DFT results

In2GaAl3P6 in P3m1, neutral P vacancy (site 1 of 6), 36-atom cell by CAM-B3LYP -> calculated electronic gap between occupied and empty levels 0.000 eV, highest spin moment of any atom 0.184 μ_B
Cs2TlAs (cesium thallium arsenide) in P21/m, mercury on the thallium site, Hg doping level: 25% by hybrid DFT (HSE06) (remark: doubtful: a missing or small moment may come from starting with too little spin, or none) -> calculated electronic gap between occupied and empty levels 0.000 eV, M_tot per cell 0.000 μ_B, highest spin moment of any atom 0.000 μ_B
W2MoS5Te in P3m1, neutral molybdenum monovacancy, 36 atoms per supercell by SCAN+rVV10 (remark: doubtful: the moment doesn't fit the electron count, so bands are partly filled on this k-mesh) -> calculated electronic gap between occupied and empty levels 0.000 eV
In2Si2O7 in C2/m, Mo substituting for In, 1 in 6 by RS-DDH -> calculated electronic gap between occupied and empty levels 3.591 eV, M_tot per cell 3 μ_B, highest spin moment of any atom 1.996 μ_B
YTlGeBr6 in P312, neutral thallium self-interstitial, 27 atoms per supercell by hybrid DFT (HSE06) (remark: doubtful) -> calculated electronic gap between occupied and empty levels 0.627 eV
Zn4S2SeTe in P3m1, neutral sulfur monovacancy (site 1 of 2), 32 atoms per supercell by M06-2X -> calculated electronic gap between occupied and empty levels 3.042 eV
Na3AlAs2 in Ibam, neutral As vacancy, 48-atom cell by HISS -> calculated electronic gap between occupied and empty levels 0.732 eV, M_tot per cell 1 μ_B, highest spin moment of any atom 0.059 μ_B
Ge2N2O in Cmc21, rhenium on the germanium site, Re doping level: 25% by evGW@r²SCAN -> calculated electronic gap between occupied and empty levels 1.736 eV